Computed values

[v2-sregTM] TiCu₂ (space group Fd3̄m, No. 227), magnesium dopant on a titanium site, site fraction 1/8: density of states within about 0.4 eV of the Fermi level = 0.947 states/eV per atom, spin polarisation near the Fermi level = 21.09 %, net spin moment of the cell = 10.8 μB, largest spin moment on one atom = 1.034 μB
[GGA-PBEsol] YNi3Zn2 (space group Cmmm): density of states within about 0.4 eV of the Fermi level = 0.616 states/eV per atom
[HSE] CrIr₂Zn (space group P4/mmm, No. 123): density of states within about 0.4 eV of the Fermi level = 0.486 states/eV per atom
[DFT-LDA] URhAl (space group P6̄2m, No. 189), iridium dopant on a rhodium site (next to 6 Al and 3 U), site fraction 1/9: density of states within about 0.4 eV of the Fermi level = 1.833 states/eV per atom, spin polarisation near the Fermi level = 47.21 %, net spin moment of the cell = 14.52 μB, largest spin moment on one atom = 1.440 μB
[OFR2] Ti₅Te₄ (space group I4/m, No. 87): density of states within about 0.4 eV of the Fermi level = 0.816 states/eV per atom
[HSE] La₂GaSi₃ (space group Fmmm, No. 69): density of states within about 0.4 eV of the Fermi level = 0.503 states/eV per atom
[r²SCAN] Sn₂Si₄GeC (space group Pm, No. 6): density of states within about 0.4 eV of the Fermi level = 0.108 states/eV per atom, energy of mixing from Sn2Ge5C and Sn2Si5C in the Pm structure = -8.434 meV/atom
[HSE12s] RhCoAl₂ (space group Fm3̄m, No. 225), neutral rhodium on the aluminum site, 32-atom simulation cell: density of states within about 0.4 eV of the Fermi level = 0.267 states/eV per atom
[GGA-PBEsol] BaVNiAs2 (space group I-4m2): density of states within about 0.4 eV of the Fermi level = 0.575 states/eV per atom, spin polarisation near the Fermi level = 39.84 %, largest spin moment on one atom = 1.060 μB
[GGA-PBEsol] U₂Ir₂Tl (space group P4/mbm, No. 127): density of states within about 0.4 eV of the Fermi level = 2.148 states/eV per atom, spin polarisation near the Fermi level = 37.08 %, largest spin moment on one atom = 0.788 μB
[HSE] Hf₂AgCu (space group P4mm, No. 99): density of states within about 0.4 eV of the Fermi level = 0.416 states/eV per atom
[TM] Nb3WAl2C2 (space group P3m1), neutral Al vacancy (next to 6 Al and 6 Nb), 32-atom cell: density of states within about 0.4 eV of the Fermi level = 0.462 states/eV per atom
[HSE] Hf₂Ni₃CuAl₂ (space group P3m1, No. 156), neutral nickel self-interstitial, 32-atom simulation cell: density of states within about 0.4 eV of the Fermi level = 0.384 states/eV per atom
[r²SCAN] Ag4Sn2Se5 (space group P-1): density of states within about 0.4 eV of the Fermi level = 0.464 states/eV per atom
[rVV10] gallium telluride (space group R3̄m, No. 166) (remark: doubtful: it relaxed to a cell whose proportions differ from the given one's by over 8%): density of states within about 0.4 eV of the Fermi level = 0.055 states/eV per atom, shear modulus (Hill average) = 15.15 GPa, Young's modulus (Hill average) = 38.23 GPa, Poisson's ratio (Hill average) = 0.262
[DFT-LDA] Si₂CGe (space group Cm, No. 8), gallium dopant on a silicon site (site 4 of 6), doped with 5.56% gallium: density of states within about 0.4 eV of the Fermi level = 0.127 states/eV per atom